Simulation summary

When an isolated sheet of Sn2SSe3 (Cm) (number of layers: 2) is calculated with HSE06+D3 (remark: doubtful), the ionization potential is 6.51 eV.

We ran MACE-MPA-0 (machine-learned potential) on TiNbAl (P6_3/mmc) and found that its bulk modulus is 164 GPa.

When cadmium-site indium (In_Cd) in PbCdI4 (C2/m) (site fraction 1/6) is calculated with HSE06+D3(BJ) (remark: doubtful: the cell isn't fully relaxed), the substitution energy is 0.84 eV.

We ran HSE06 on nitrogen-site oxygen (O_N) (site 3 of 4) in Y6ScInN8 (P2/m) (site fraction 1/16) and found that its substitution energy is -2.91 eV.